- bare W(110), ordered monolayer of the carboxylic acid C12H24O2 (R-COOH → RCOO* + ½ H2, R = undecyl), 4.04 molecules per nm², 2 per cell: rev-vdW-DF2 (remark: not checked against measurements) reaction energy per molecule relative to the uncoated surface and gas-phase molecules (negative = favorable) -2.94 eV, ΔE$_{rxn}$ per unit area (vs uncoated surface + gas, negative if exothermic) -11.9 eV/nm², substrate workfunction (WF) before SAM deposition 5.12 eV
- the asymmetric 85° grain boundary (1 -1 0 1)/(-5 6 -1 -7) in hcp Ru: RPBE (remark: not checked against measurements) γ$_{GB}$ 1.7 J/m^2